Calculated properties

Y4ZnPSe2 [P2/m, #10] by r²SCAN → ρλ along the worst axis 34.6 ×10⁻¹⁶ Ω m²
TiVW6 [P4/mmm, #123] by r²SCAN → ρλ along the worst axis 8.74 ×10⁻¹⁶ Ω m²
Ba2Pt3Sn4Ge [P-4m2, #115] by r²SCAN → ρλ along the worst axis 52.9 ×10⁻¹⁶ Ω m²
Y6C3S2 [C2/m, #12] by r²SCAN → ρλ along the worst axis 47.2 ×10⁻¹⁶ Ω m², transport spin polarization 11 %